Experimentally, GaP (cubic, F-43m) has a band gap of 2.26 eV (300 K). Within HSE06, gallium(III) phosphide (P4₂/mnm) is found to have a calculated band gap of 1.88 eV.
Within HSE06, NaScO₂ (R3m) is found to have a calculated band gap of 5.95 eV.
LaYAgAl (P4mm) (fixed LaYAgZn cell) was studied in LDA, where its calculated band gap equals 0.00 eV.
Experimentally, unstrained Al2O3 (θ, C2/m) has a band gap of 7.4 eV. theta-aluminium oxide (C2/m) ((001) in-plane biaxial strain of -1%) was studied in HSE06, where its calculated band gap equals 6.69 eV.